{"compound": "Sr2Ir4ZnSn3 intermetallic", "space_group": "P-4m2, no. 115", "method": "r2SCAN", "near-Fermi-level density of states (DOS, window half-width ≈ 0.4 eV) [states/eV per atom]": 0.395}
{"compound": "YPt5As (yttrium platinum arsenide)", "space_group": "P4/mmm, no. 123", "system": "neutral Pt-on-As antisite defect (Pt_As), calculated in a cell of 28 atoms", "method": "HSE06", "near-Fermi-level density of states (DOS, window half-width ≈ 0.4 eV) [states/eV per atom]": 0.296}
{"compound": "Ti2RhPdGa2", "space_group": "P-6m2", "system": "neutral Ga vacancy (next to 3 Pd, 2 Rh and 6 Ti), 36-atom cell", "method": "BEEF-vdW", "near-Fermi-level density of states (DOS, window half-width ≈ 0.4 eV) [states/eV per atom]": 0.653}
{"compound": "Y3ZnN (yttrium zinc nitride)", "space_group": "Pnma, no. 62", "system": "Ga-on-Zn substitution (Ga_Zn), substituted fraction x = 1/8", "method": "HSE06", "remark": "doubtful: the average over energy may be far from the value at the Fermi level itself, and can even change the other way", "near-Fermi-level density of states (DOS, window half-width ≈ 0.4 eV) [states/eV per atom]": 0.241}
{"compound": "1T-Te2Zr", "space_group": "P-3m1, no. 164", "system": "Ta-on-Zr substitution (Ta_Zr), substituted fraction x = 1/9", "method": "r2SCAN+rVV10", "near-Fermi-level density of states (DOS, window half-width ≈ 0.4 eV) [states/eV per atom]": 0.327}
{"compound": "Sr7Pd2Ag2 intermetallic", "space_group": "Imm2, no. 44", "system": "neutral missing Ag atom (v_Ag) (8-fold site), calculated in a cell of 33 atoms", "method": "PBEsol", "near-Fermi-level density of states (DOS, window half-width ≈ 0.4 eV) [states/eV per atom]": 0.612}
{"compound": "HfCr3Zn2N2", "space_group": "Cm", "method": "r2SCAN", "near-Fermi-level density of states (DOS, window half-width ≈ 0.4 eV) [states/eV per atom]": 0.440, "electron spin polarization in an energy window around EF [%]": 0.03, "largest local magnetic moment (spin contribution) [μ_B]": 2.418, "E_mix (ref. Cr2ZnN and Hf2ZnN, both P63/mmc) [meV per atom]": -104.5}
{"compound": "TaCo2 intermetallic", "space_group": "Fd-3m, no. 227", "system": "Cr-on-Co substitution (Cr_Co), substituted fraction x = 1/16", "method": "HSEsol", "remark": "doubtful: the cell isn't fully relaxed", "near-Fermi-level density of states (DOS, window half-width ≈ 0.4 eV) [states/eV per atom]": 0.547, "electron spin polarization in an energy window around EF [%]": 33.46, "net spin magnetisation per cell [μ_B]": 32.22, "largest local magnetic moment (spin contribution) [μ_B]": 2.169}
{"compound": "La3Sc2Ge3 (lanthanum scandium germanide)", "space_group": "P63/mcm, no. 193", "method": "r2SCAN", "near-Fermi-level density of states (DOS, window half-width ≈ 0.4 eV) [states/eV per atom]": 0.988}
{"compound": "Cr", "space_group": "Pm-3n, no. 223", "system": "Na on a lattice site (Na_Cr) (12-fold site), substituted fraction x = 1/32", "method": "optB88-vdW", "near-Fermi-level density of states (DOS, window half-width ≈ 0.4 eV) [states/eV per atom]": 0.972}
{"compound": "Sr2Ir2GaSi (strontium iridium gallium silicide)", "space_group": "P4mm, no. 99", "system": "neutral Ar interstitial (Ar_i), calculated in a cell of 24 atoms", "method": "v2-sregTM", "near-Fermi-level density of states (DOS, window half-width ≈ 0.4 eV) [states/eV per atom]": 0.470}
{"compound": "Sr6N2OF3", "space_group": "C2/m", "system": "neutral Cu interstitial, 36-atom cell", "method": "PBEsol", "near-Fermi-level density of states (DOS, window half-width ≈ 0.4 eV) [states/eV per atom]": 0.146}